First-principles data

rev-vdW-DF2 predicts that the surface step CH₂C(CH₂)CH₂O* + O* → CH₂C(CH₂)CHO* + OH* on the (0001) face of ruthenium (remark: not checked against measurements) has a reaction energy at infinite separation of the adsorbed species of 0.35 eV.
rev-vdW-DF2 predicts that the elementary step Co(CH₃CH(CH₃)NCHCNCH(CH₃)CH₃)(ads) → Co(ads) + CH₃CH(CH₃)NCHCNCH(CH₃)CH₃(ads) on the mixed Co/Si-terminated CoSi(100) surface has a breaking Co-C bond distance at the TS of 3.60 Å, an absolute value of the transition-state imaginary frequency, frozen slab of 36 cm^-1, a net adsorbate charge at the transition state from Bader analysis of -1.38 e and a change in forward activation energy on including zero-point energy of -0.01 eV.
rev-vdW-DF2//r2SCAN+rVV10 gives the etch step CHF3(g) → CHF (on 1 O) + 2 F (each on 1 Ir) (CHF3 breaking its C-F bond) on unpassivated IrO₂(110) surface (1.20 nm² supercell) (remark: not checked against measurements; its electronic state is in doubt) a reaction energy ΔEr from the isolated reactants to the product of -2.20 eV.
RPBE//rev-vdW-DF2 gives the reaction 3 Ir(CH2CHCH2)(CO)3(g) + 5 SiH4(g) → Ir3Si5(s) + 3 CH3CHCH2(g) + 9 CO(g) + 17/2 H2(g) (remark: this method missed its lab check, putting depositions too far uphill) a reaction energy without zero-point or thermal corrections of -1.02 eV, a reaction free energy at 200 °C with each gas at 1 bar of -9.08 eV, a reaction free energy at 300 °C with each gas at 1 bar of -10.64 eV and a reaction free energy at 400 °C with each gas at 1 bar of -12.20 eV.